Q: What does DFT (r2SCAN) give for Re substituting for Mg (Re_Mg) in chalcopyrite MgSiAs2 (1 of 16 replaced)?
A: The substitution energy E_sub is 4.36 eV.

Task: estimate the DFT (r2SCAN) result for Br substituting for Te (site 2 of 6) in Be3CdZn2Te6 (P3m1) (1 in 24).
Answer: substitution energy E_sub 1.14 eV

Task: estimate the PET-OMat-S (machine-learned potential) result for Ge substituting for Al in tau-MnAl (P4/mmm) (1 in 16).
Answer: substitution energy E_sub 0.41 eV

Task: estimate the hybrid DFT (HSE06) result for Au substituting for In (11-fold site) in Pt2In3 (P-3m1) (1 in 18) (remark: doubtful).
Answer: substitution energy E_sub 0.77 eV

Task: estimate the MS-PBEl result for Zr substituting for Sc (Zr_Sc) in LiSc2RuO6 (P2_1/c, #14) (1 of 8 replaced) (remark: not the ground state; doubtful: it includes the strain energy of another functional's geometry).
Answer: substitution energy E_sub -0.68 eV

Task: estimate the vdW-DF3-opt2 result for Mg substituting for Sc (Mg_Sc) (site 2 of 2) in Y3Sc2In3N8 (Cm, #8) (1 of 4 replaced) (remark: doubtful: it includes the strain energy of another functional's geometry).
Answer: substitution energy E_sub 3.55 eV

Q: What does DFT (LDA) give for substitutional W (W_Fe) in bcc Fe (1 of 32 replaced) (remark: doubtful: it includes the strain energy of another functional's geometry)?
A: The substitution energy E_sub is -0.73 eV.

Task: estimate the DFT-PBEsol result for Mo substituting for Ti (Mo_Ti) (13-fold site) in Ti4In2C (I4_1/amd, #141) (1 of 16 replaced).
Answer: substitution energy E_sub 0.94 eV

Task: estimate the r²SCAN+SOC result for P substituting for Se (site 2 of 4) in Ta7Se12 (C2/m) (1 in 24) (remark: doubtful: it includes the strain energy of another functional's geometry).
Answer: substitution energy E_sub 0.40 eV

Q: What does DFT (r2SCAN) give for B substituting for Si (B_Si) (site 4 of 8) in GeSi2 (Pm, #6) (1 of 16 replaced) (remark: doubtful)?
A: The substitution energy E_sub is 0.96 eV.

Task: estimate the DFT-PBEsol result for Hf substituting for Ti (Hf_Ti) (site 3 of 3) in Ti3SiO8 (Pm, #6) (1 of 6 replaced).
Answer: substitution energy E_sub -0.75 eV

Task: estimate the DFT-PBEsol result for Al substituting for Zn (Al_Zn) in CdZnO2 (I-42d, #122) (1 of 8 replaced).
Answer: substitution energy E_sub -3.84 eV